DFT results

Q: What does rVV10 give for hexagonal Ti₂Se₃Te (P-6m2)?
A: The bulk modulus B_0 is 38 GPa.

Task: estimate the RPA@r2SCAN result for trigonal WHfS₂Te₂ (P3m1) (remark: doubtful: it includes the strain energy of another functional's geometry).
Answer: E_form -0.75 eV/atom

Q: What does HSE06+D3 give for monoclinic ClBr (P2₁/c)?
A: The calculated E_gap is 3.18 eV.

Q: What does r2SCAN give for orthorhombic In₇N₃As₃Sb (Imm2) (-0.8% uniaxial strain along [001])?
A: The N(E) within ~0.4 eV of E_F is 0.123 states/eV per atom, the strain-induced change in total energy is 0.199 meV atom⁻¹ and the uniaxial stress (tension positive) is -0.339 GPa.